First-principles data

As2I3Si3 (P312, #149) | HSE06+D3 | net magnetic moment μ 0.00 μ_B/atom
N2OZr2 (Iba2, #45) | r2SCAN | crystallographic density Dx 5.76 g/cm³ | energy above the lowest-energy combination of other phases -13 meV/atom | cohesive energy 7.16 eV per atom
SnSe with 10^20.3 lithium dopant atoms per cubic centimetre, synthesized at 700 °C with the anion share set to 1 | VASP (PBEsol with hybrid band edges) | log10 of the free hole concentration p in cm⁻³ 20.29 | thermal ionisation energy of the acceptor 0.00087 eV | supersaturation expressed as a chemical potential difference 0.0276 eV
Al6ThU (P-6m2, #187) | PBE | net magnetic moment μ 0.00 μ_B/atom